DFT results

Within r2SCAN, Sr5InAl2 (space group I4/mcm, No. 140) is found to have a spontaneous magnetization of 0.016 T and a spin polarization at E_F of 40 %.

Within r2SCAN, Rb2CoNp3O12 (space group R-3m, No. 166) is found to have a spontaneous magnetization of 0.079 T.

Cs3BaTc2O8 (space group P-3m1, No. 164) was studied in r2SCAN, where its spontaneous magnetization equals 0.11 T and its spin polarization at E_F equals 100 %.

Within r²SCAN+U+rVV10, Cr2AmF12 (space group P-1, No. 2) is found to have a spontaneous magnetization of 0.54 T.

Cu2CoTeO6 (space group C2/c, No. 15) was studied in r²SCAN+U, where its spontaneous magnetization equals 0.10 T and its spin polarization at E_F equals 100 %.

Within r2SCAN, Ba4In2P (space group I4/mmm, No. 139) is found to have a spontaneous magnetization of 0.012 T and a spin polarization at E_F of -47 %.

Within r2SCAN, InRuF6 (space group R-3, No. 148) is found to have a spontaneous magnetization of 0.11 T.

Na4Ac3NpS8 (space group R-3m, No. 166) was studied in r²SCAN+rVV10, where its spontaneous magnetization equals 0.11 T.

Mn5Fe3 (space group Cmmm) was studied in r2SCAN, where its spontaneous magnetization equals 1.02 T and its spin polarization at E_F equals -84 %.

LiCe4S5 (space group I4/m, No. 87) was studied in r2SCAN, where its spontaneous magnetization equals 0.23 T and its spin polarization at E_F equals 33 %.

Within r2SCAN, Np3S5 (space group Pnma, No. 62) is found to have a spontaneous magnetization of 0.71 T.

Within r2SCAN, Ba2ZnGa (space group P21/m, No. 11) is found to have a spontaneous magnetization of 0.048 T and a spin polarization at E_F of 22 %.

Within r²SCAN+rVV10, K3LaU2S6 (space group C2/m, No. 12) is found to have a spontaneous magnetization of 0.21 T.

Within r2SCAN, ScRh8 (space group I4/mmm, No. 139) is found to have a spontaneous magnetization of 0.13 T and a spin polarization at E_F of -6 %.

Within r²SCAN+rVV10, FeVSe4 (space group Cm) is found to have a spontaneous magnetization of 0.086 T and a spin polarization at E_F of -26 %.

LaMgSn (space group P4/nmm, No. 129) was studied in r2SCAN, where its spontaneous magnetization equals 0.12 T and its spin polarization at E_F equals 3 %.

La3PtSn3 (space group C2/m) was studied in r2SCAN, where its spontaneous magnetization equals 0.045 T and its spin polarization at E_F equals -45 %.

Zr9VO20 (space group P1, No. 1) was studied in r²SCAN+U, where its spontaneous magnetization equals 0.033 T.

Mn2Ti3Sb(PO4)6 (space group R3) was studied in r²SCAN+U, where its spontaneous magnetization equals 0.026 T.

C16H16CuN2S4 (space group P21/c, No. 14) was studied in r²SCAN+rVV10, where its spontaneous magnetization equals 0.027 T.

Within r2SCAN, CoPdGa2 (space group P4/mmm) is found to have a spontaneous magnetization of 0.22 T and a spin polarization at E_F of 7 %.

Within r²SCAN+rVV10, Rb3La3PaS8 (space group R-3m, No. 166) is found to have a spontaneous magnetization of 0.024 T.

CsCdFe2Cl8 (space group P-1, No. 2) was studied in r²SCAN+U+rVV10, where its spontaneous magnetization equals 0.33 T.

Within r²SCAN+rVV10, Cs3ReCl8 (space group P63mc, No. 186) is found to have a spontaneous magnetization of 0.061 T.

Within r2SCAN, Ca8MgGa2 (space group Immm, No. 71) is found to have a spontaneous magnetization of 0.020 T and a spin polarization at E_F of 4 %.

ZrCrCo4 (space group F-43m, No. 216) was studied in r2SCAN, where its spontaneous magnetization equals 1.45 T and its spin polarization at E_F equals -56 %.

Within r2SCAN, Mn2FeNi (space group I-4m2, No. 119) is found to have a spontaneous magnetization of 0.67 T and a spin polarization at E_F of -38 %.

Na4CrO4 (space group P-1, No. 2) was studied in r²SCAN+U, where its spontaneous magnetization equals 0.19 T.

Within r²SCAN+U, Ag2NiPdF6 (space group P-1, No. 2) is found to have a spontaneous magnetization of 0.17 T.

Within r2SCAN, Zr6IrSn (space group Pm-3, No. 200) is found to have a spontaneous magnetization of 0.032 T and a spin polarization at E_F of -5 %.

Within r2SCAN, Rb3NaZn2F9 (space group P-3m1, No. 164) is found to have a spontaneous magnetization of 0.054 T and a spin polarization at E_F of -100 %.

Within r²SCAN+U, Pu2(SO4)3 (space group C2/c, No. 15) is found to have a spontaneous magnetization of 0.37 T.